First-principles data

We ran BEEF-vdW on Ti3MoRu2 (Cmmm) and found that its volume per atom is 15.0 Å3/atom.

When BaInAu2Zn2 (C2/m) is calculated with MACE-MPA-0 (machine-learned potential), the volume per atom is 23.6 Å3/atom.

We ran PET-OMat-S (machine-learned potential) on Sc4Ti4Si3Ge (I4mm) and found that its volume per atom is 18.3 Å3/atom.

We ran DFT-LDA on Ca3CdO4 (Pmmm) and found that its volume per atom is 12.9 Å3/atom.